## isolated Li⁰–Hg⁰ atom pair, lowest electronic state found, relative to the separated-atom limit
scalar-relativistic MP2 results
remark: not checked against measurements
interatomic potential energy U(r) at r = 0.7 Å: 146.4 eV
interatomic potential energy U(r) at r = 0.8 Å: 93.56 eV
interatomic potential energy U(r) at r = 0.9 Å: 60.85 eV
interatomic potential energy U(r) at r = 1 Å: 40.16 eV
interatomic potential energy U(r) at r = 1.1 Å: 27.00 eV
interatomic potential energy U(r) at r = 1.2 Å: 18.52 eV

## an isolated pair of neutral Zn and Tl atoms, lowest electronic state found, relative to the separate atoms
scalar-relativistic LDA results
remark: not checked against measurements
interatomic potential energy U(r) at r = 0.8 Å: 514.2 eV
interatomic potential energy U(r) at r = 0.9 Å: 318.6 eV
interatomic potential energy U(r) at r = 1 Å: 201.8 eV

## isolated F⁰–Si⁰ atom pair, lowest electronic state found, relative to the separated-atom limit
scalar-relativistic MP2 results
remark: not checked against measurements
interatomic potential energy U(r) at r = 0.8 Å: 73.32 eV
interatomic potential energy U(r) at r = 0.9 Å: 38.04 eV
interatomic potential energy U(r) at r = 1 Å: 17.75 eV
interatomic potential energy U(r) at r = 1.1 Å: 6.269 eV
interatomic potential energy U(r) at r = 1.2 Å: -0.122 eV
interatomic potential energy U(r) at r = 1.3 Å: -3.572 eV

## isolated Ne⁰–Hf⁰ atom pair, lowest electronic state found, relative to the separated-atom limit
scalar-relativistic CCSD(T) results
remark: not checked against measurements
interatomic potential energy U(r) at r = 0.25 Å: 6886.5 eV
interatomic potential energy U(r) at r = 0.3 Å: 4439.3 eV
interatomic potential energy U(r) at r = 0.35 Å: 2938.3 eV
interatomic potential energy U(r) at r = 0.4 Å: 2019.3 eV
interatomic potential energy U(r) at r = 0.45 Å: 1435.1 eV
interatomic potential energy U(r) at r = 0.5 Å: 1043.3 eV

## isolated B⁰–Zn⁰ atom pair, lowest electronic state found, relative to the separated-atom limit
scalar-relativistic MP2 results
remark: not checked against measurements
interatomic potential energy U(r) at r = 1.4 Å: 4.336 eV
interatomic potential energy U(r) at r = 1.5 Å: 2.693 eV
interatomic potential energy U(r) at r = 1.6 Å: 1.707 eV
interatomic potential energy U(r) at r = 1.8 Å: 0.625 eV
interatomic potential energy U(r) at r = 2 Å: 0.170 eV

## isolated Ne⁰–Ru⁰ atom pair, lowest electronic state found, relative to the separated-atom limit
scalar-relativistic Hartree-Fock results
remark: not checked against measurements
interatomic potential energy U(r) at r = 0.5 Å: 879.7 eV
interatomic potential energy U(r) at r = 0.6 Å: 477.2 eV
interatomic potential energy U(r) at r = 0.7 Å: 273.9 eV
interatomic potential energy U(r) at r = 0.8 Å: 168.9 eV
interatomic potential energy U(r) at r = 0.9 Å: 109.3 eV
interatomic potential energy U(r) at r = 1 Å: 71.72 eV

## an isolated pair of neutral Kr and Re atoms, lowest electronic state found, relative to the separate atoms
scalar-relativistic PBE0 results
remark: not checked against measurements
interatomic potential energy U(r) at r = 0.8 Å: 566.9 eV
interatomic potential energy U(r) at r = 0.9 Å: 353.3 eV
interatomic potential energy U(r) at r = 1 Å: 224.4 eV

## isolated Cl⁰–Xe⁰ atom pair, lowest electronic state found, relative to the separated-atom limit
scalar-relativistic MP2 results
remark: not checked against measurements
interatomic potential energy U(r) at r = 1.5 Å: 26.93 eV
interatomic potential energy U(r) at r = 1.6 Å: 18.68 eV
interatomic potential energy U(r) at r = 1.8 Å: 9.069 eV
interatomic potential energy U(r) at r = 2 Å: 4.213 eV
interatomic potential energy U(r) at r = 2.2 Å: 1.822 eV
interatomic potential energy U(r) at r = 2.4 Å: 0.719 eV

## isolated Cu⁰–Se⁰ atom pair, lowest electronic state found, relative to the separated-atom limit
scalar-relativistic r²SCAN results
remark: not checked against measurements
interatomic potential energy U(r) at r = 1.2 Å: 35.74 eV
interatomic potential energy U(r) at r = 1.3 Å: 21.18 eV
interatomic potential energy U(r) at r = 1.4 Å: 11.93 eV
interatomic potential energy U(r) at r = 1.5 Å: 6.011 eV
interatomic potential energy U(r) at r = 1.6 Å: 2.231 eV
interatomic potential energy U(r) at r = 1.8 Å: -1.575 eV

## isolated N⁰–Xe⁰ atom pair, lowest electronic state found, relative to the separated-atom limit
scalar-relativistic Hartree-Fock results
remark: not checked against measurements
interatomic potential energy U(r) at r = 1.8 Å: 5.255 eV
interatomic potential energy U(r) at r = 2 Å: 3.851 eV
interatomic potential energy U(r) at r = 2.2 Å: 2.354 eV
interatomic potential energy U(r) at r = 2.4 Å: 1.381 eV
interatomic potential energy U(r) at r = 2.6 Å: 0.785 eV
interatomic potential energy U(r) at r = 2.8 Å: 0.437 eV

## an isolated pair of neutral O and S atoms, lowest electronic state found, relative to the separate atoms
scalar-relativistic PBE0 results
remark: not checked against measurements
interatomic potential energy U(r) at r = 0.8 Å: 65.94 eV
interatomic potential energy U(r) at r = 0.9 Å: 32.72 eV
interatomic potential energy U(r) at r = 1 Å: 14.07 eV
interatomic potential energy U(r) at r = 1.1 Å: 3.818 eV
interatomic potential energy U(r) at r = 1.2 Å: -1.607 eV
interatomic potential energy U(r) at r = 1.3 Å: -4.261 eV

## an isolated pair of neutral B and Ir atoms, lowest electronic state found, relative to the separate atoms
scalar-relativistic Hartree-Fock results
remark: not checked against measurements
interatomic potential energy U(r) at r = 0.5 Å: 601.1 eV
interatomic potential energy U(r) at r = 0.6 Å: 337.0 eV